Computed values

formula	system	theory	result
KYbS2	(11-20)-cut slab, film thickness ~8 Å	DFT-PBEsol	cell length a 6.846 Å; b-axis length 7.584 Å; mean nearest-neighbour distance 2.734 Å; vertical distance between the top and bottom atoms 6.235 Å
Heusler NbCo2Al	Sc_Nb center, on 1 of 8 sublattice sites	DFT-PBEsol	DOS near EF (about ±0.4 eV) 0.528 states/eV per atom; near-EF spin polarization 30.82 %; total spin moment ms of the cell 13.96 μ_B; largest on-site spin moment 0.956 μ_B